Calculated properties

Compound & Space group & Case & Functional & Result \\
\hline
Ba2SrLa2Cu2Ti3O15 & Pma2, #28 & - & r2SCAN+U & volume 12.2 Å³ per atom \\
Cu6SnWSe8 & F-43m, #216 & - & r2SCAN+rVV10 & computed band gap 0.38 eV \\
K2TaNbO6 & P4mm & gap: HSE06, wavelength: 589, thickness: 500 & r2SCAN with independent particles and HSE06's gap & spread of the onset of absorption between polarisations 0.91 eV; absorption coefficient at 589 nm 0.00 per μm; limiting solar efficiency of a film 500 nm thick 0.1 %; electronic permittivity by independent particles 4.52; Abbe number 21.4 \\
(112)-oriented KAgAl3 surface & I4mm, #107 & - & r2SCAN & surface energy 0.65 J/m² \\
GeSb & R-3m & (0001) surface & r2SCAN & work function 4.97 eV \\
(001)-oriented HfSn2O6 surface & Pmma, #51 & - & r2SCAN & surface energy 1.32 J/m² \\
Nb4Co4GaGe3 & P-43m, #215 & - & r2SCAN & density 8.12 g/cm³; energy above competing phases 60 meV/atom; cohesive energy 5.32 eV/atom; states at Fermi level 0.78 per eV per atom \\
LiMgInS3 & Imm2, #44 & - & r2SCAN+rVV10 & density 3.69 g/cm³; energy above competing phases 38 meV/atom; cohesive energy 3.83 eV/atom \\
Mg3HfPd4Cd2 & C2/m, #12 & - & PBEsol & volume 17.2 Å³ per atom \\
LiTmZrSe4 & P4122, #91 & elements: metals & r2SCAN+rVV10 & energy of the cheapest swap of two unlike atoms 0.13 eV \\
ScPdB3 & Cmcm & (010) surface & RPBE & adsorption energy of H by RPBE -0.49 eV; adsorption energy of OH by RPBE -0.19 eV; adsorption energy of H less that of OH by RPBE -0.30 eV \\
Ba6ZnSnO2 & Amm2 & - & r2SCAN & formation energy -1.25 eV per atom \\
Pb8Ti15TcO39N & Cm, #8 & - & DD-r2SCANH with spin-orbit coupling & computed band gap 3.12 eV \\
Zn15Co16TiS32 & P-4 & - & r2SCAN & largest atomic moment 2.27 μB; magnetisation 0.02 T; lead of parallel spins over the best other order -80 meV per magnetic atom \\
BiVO4 & P21/m & - & r2SCAN & shear modulus 27 GPa; Young's modulus 65 GPa \\
tantalum (Ta) & Pmma, #51 & - & r2SCAN & formation energy 0.04 eV per atom \\
Sn5Te6 & C2/m & - & r2SCAN & magnetic moment 0.00 μB per atom \\
HfZrOs2Ir2Al2 & P-4m2, #115 & - & r2SCAN & formation energy -0.86 eV per atom \\
tungsten disilicide (WSi2) & C2/m, #12 & (041) slab & r2SCAN & surface energy 2.12 J/m² \\
Cu2HgGeTeS3 & Cm, #8 & - & HSE06 & complexity factor of the holes in HSE06 1.2; hole mass in HSE06, in the lightest direction 0.37 mₑ; hole mass in HSE06, in the heaviest direction 2.13 mₑ; least vertical distance from the holes' band to the next, near its edge, in HSE06 0.09 eV; assured complexity factor of the holes in HSE06 1.1; assured density-of-states mass of the holes in HSE06 0.69 mₑ \\
Ba2CaIrO6 & Fm-3m & - & r2SCAN & formation energy -2.39 eV per atom \\
CaYGaGeO6 & I41/a, #88 & H(i) & the study of a defect in HSE06 (on r2SCAN+rVV10's structures) & defect's acceptor level by HSE06, above the valence-band top 4.44 eV; defect's deepest level by HSE06, from the nearer band edge 0.72 eV; interstitial hydrogen's donor level below the conduction-band bottom, by HSE06 0.72 eV \\
CsBaBiTeO6 & P4/nmm & - & r2SCAN & computed band gap 2.25 eV \\
Sr5Bi2Te2 & Cmce & - & r2SCAN+rVV10 & magnetic moment 0.00 μB per atom \\